[r2SCAN on PBEsol geometries] V3Si (space group Pm-3n), antisite disorder, long-range order parameter 0.75, where 1 is ordered and 0 random: density of states at the Fermi level = 0.92 states/(eV atom), ΔE per atom with respect to the ideal crystal = 0.088 eV/atom
[r2SCAN-D4//ωB97X-D3(BJ)] the gas-phase dissociative ionization e⁻ + TiOF2 → TiF2 + O⁺ + 2 e⁻ (remark: not checked against measurements): thermodynamic threshold energy at 0 K = 20.64 eV
[r2SCAN+rVV10] a 3-atom Co cluster on monolayer MoSe2, lowest form found, unreacted with the surface (remark: this method missed its lab check; an atom lies within the surface; rests on an intact structure that is metastable against reacting with the surface): reaction energy for cluster(N) → cluster(N−1) + isolated adatom, all adsorbed = 0.65 eV
[HSE06 ΔSCF on r2SCAN+rVV10 geometries] β-Si3N4(0001) with 6.0 NH2 and 6.0 NH per nm², surface N atom (bonded to 2 H and Si, and to Al of the adsorbate; donating an H bond to N; level with the adsorbate-free surface's top heavy atom; one of 2 alike) beside the adsorbed product of the step N-AlMe2* + NH3 → N-AlMe(NH2)* + CH4 (earlier: AlMe3 monomer binds at N-H and loses Me as CH4), coverage 0.67 per nm² (remark: its lab check passed, but had no case like this; the product may have lower forms): N 1s BE (vs. E_vac of the adsorbate-free surface, one-point calibration to experiment) = 402.85 eV, N 1s chemical shift referenced to the substrate's own N 1s line = 2.41 eV
[ωB97M-V//r2SCAN+rVV10] NbCl5 adsorbed on the fluorinated α-Al2O3(0001) surface with a bridging F density of 15.3 nm⁻², coverage 0.73 per nm², intact (remark: not checked against measurements): adsorption energy, negative when adsorption is favourable = -0.44 eV
[ωB97X-D3(BJ)] gaseous BClBr2⁻, doublet, anion of: dibromochloroborane: ZPE = 0.145 eV
[transition-state theory on rev-vdW-DF2//r2SCAN+rVV10] clean Ru(0001) surface, reaction Ru(dmpd)2 → C14H21Ru* + H* (by C-H scission; Ru(dmpd)2 = bis(2,4-dimethylpentadienyl)ruthenium) at a full inhibitor layer of bis(dimethylamino)dimethylsilane (bound by SiMe2(NMe2)2 → SiC6H17N2* + ½ H2; 1.9 per nm²), less one molecule per cell,, 1.57 nm² cell, gas at 10 Pa (remark: not checked against measurements; a higher saddle may lie on the way; a spectator ligand has slipped on or left its metal; an unconfirmed saddle; assumes that the H is carried off; the inhibitors move aside, over an unknown barrier; with estimated vibrations): log10 of net reaction events per site per second at 150 °C, disregarding competing reactions = 4.2, log10 of net reaction events per site per second at 250 °C, disregarding competing reactions = 4.1, log10 of net reaction events per site per second at 350 °C, disregarding competing reactions = 3.7
[ωB97M-V//ωB97X-D3(BJ)] loss of a neutral O atom from gaseous FeO⁻ to give Fe⁻ (remark: not checked against measurements; unsure, as CCSD(T) disagrees; spin-contaminated): E_diss at 0 K = 5.29 eV
[r2SCAN meta-GGA] fcc Rh Σ27 (1 -4 1)/(-11 -4 5) asymmetric grain boundary (θ = 35.4°) with interstitial O, site ranked 75 of 146 from the most stable by a learned potential, 1.09 solute atoms per nm²: shortest oxygen-rhodium distance = 1.96 Å, Bader charge on the oxygen solute = -0.88 e, Voronoi atomic volume at the oxygen solute = 10.9 Å3
[HSE06 on r2SCAN+rVV10 geometries] polar Pca2₁ phase of ZrO2 with 3.12 cat.% Si, stress-free, one quasi-random Zr31SiO64 cell, uniform polarization reversal with oxygen crossing the cation planes, through Pbcm: theoretical band gap (at the transition state) = 5.34 eV
[LC-ωPBE-D3(BJ)/SMD//B3LYP-D4 with no outer waters and a literature proton hydration energy] aqueous-phase deprotonation reaction [NbO(OH)(H2O)4]²⁺ → [NbO(OH)2(H2O)3]⁺ + H⁺ (remark: the same calculation in ωB97M-V/SMD missed its lab check; the method's mean absolute error on like measurements is 4.1 log units): acid dissociation exponent at 25 °C = -7.4
[harmonic transition-state theory on r2SCAN+rVV10//rev-vdW-DF2] elementary step Ti(CH3)Cl3* → Ti(CH2)Cl3* + H* on the Al-terminated (110) surface of γ-TiAl (remark: the same calculation in rev-vdW-DF2 missed its lab check on barriers; the slab's lower magnetic state isn't used): decadic logarithm of the forward rate coefficient in s⁻¹ at 200 °C = -1.0, decadic logarithm of the forward rate coefficient in s⁻¹ at 300 °C = 1.5, decadic logarithm of the forward rate coefficient in s⁻¹ at 400 °C = 3.2, log10 of the reverse reaction rate per site in s⁻¹ at unit coverages and 300 °C = 0.8, log10 of the reactive sticking coefficient at 300 °C = 0.0